DFT results

NiGaGe (100) surface (space group #216), Ni-terminated, with GaGe beneath and, on the other side, GaGe-terminated, with Ni beneath by r2SCAN => average surface energy of the two slab faces 1.57 J/m^2, mean tensile surface stress averaged over in-plane directions 0.3 N/m
Y4ScRh5 (space group P4/mmm), (100) surface, ending in Y4Sc over 5 Rh and, on the other side, ending in 5 Rh over Y4Sc by r2SCAN => average surface energy of the two slab faces 2.01 J/m^2, mean tensile surface stress averaged over in-plane directions -0.3 N/m
eta-TiNi$_3$ (10$\bar{1}$1) surface, TiNi-terminated, with TiNi$_3$ beneath and, on the other side, terminated by 2 Ni, with TiNi$_3$ beneath by r2SCAN => average surface energy of the two slab faces 2.68 J/m^2, mean tensile surface stress averaged over in-plane directions 2.5 N/m
LiRh (10$\bar{1}$0) surface (space group #187), Rh-terminated, with Li beneath and, on the other side, Li-terminated, with Rh beneath by r2SCAN => average surface energy of the two slab faces 1.59 J/m^2, mean tensile surface stress averaged over in-plane directions 0.5 N/m
epsilon-GaTe (space group P-6m2), (0001) surface, ending in Te over Ga by r2SCAN+rVV10 => average surface energy of the two slab faces 0.12 J/m^2, cleavage energy E$_{cl}$ 15.5 meV Å⁻², mean tensile surface stress averaged over in-plane directions 0.1 N/m
ZrNiGa$_2$ (101) surface (space group #107), Ga-terminated, with 3 Zr beneath and, on the other side, Ni-terminated, with 3 Ga beneath by r2SCAN => average surface energy of the two slab faces 1.82 J/m^2, mean tensile surface stress averaged over in-plane directions 2.6 N/m
Sr4Zn3Al (space group Pmm2), (001) surface, ending in Sr over Zn, Zn, Sr and Sr and, on the other side, ending in Sr over Zn and Al by r2SCAN => average surface energy of the two slab faces 0.39 J/m^2, mean tensile surface stress averaged over in-plane directions 0.7 N/m
Ag$_3$AuF$_{12}$ (010) surface (space group #2), terminated by 2 F, with 2 F and F beneath and, on the other side, Ag$_2$F$_2$-terminated, with 2 F beneath by r2SCAN (remark: The work function lies outside the usual range, so it may be wrong) => average surface energy of the two slab faces 0.61 J/m^2, mean tensile surface stress averaged over in-plane directions 0.0 N/m
Nd$_2$Ni$_2$Al (101) surface (space group #71), Al-terminated, with Nd beneath and, on the other side, Nd-terminated, with 2 Ni beneath by r2SCAN => average surface energy of the two slab faces 1.40 J/m^2, mean tensile surface stress averaged over in-plane directions 1.1 N/m
Ba7Ga4Sb9 (space group Pmmn), (100) surface, ending in 2 Sb over 2 Ba and, on the other side, ending in Ga over Ba3Ga2Sb5 by r2SCAN+rVV10 => average surface energy of the two slab faces 0.77 J/m^2, mean tensile surface stress averaged over in-plane directions 1.0 N/m
HfZrO$_4$ (110) surface (space group #65), O-terminated, with Hf beneath and, on the other side, O-terminated, with Zr beneath by r2SCAN => average surface energy of the two slab faces 1.41 J/m^2, mean tensile surface stress averaged over in-plane directions 0.7 N/m
BaMg$_2$Ge$_2$ (101) surface (space group #139), Mg-terminated, with Ge beneath and, on the other side, Ba-terminated, with Mg beneath by r2SCAN => average surface energy of the two slab faces 0.95 J/m^2, mean tensile surface stress averaged over in-plane directions 0.7 N/m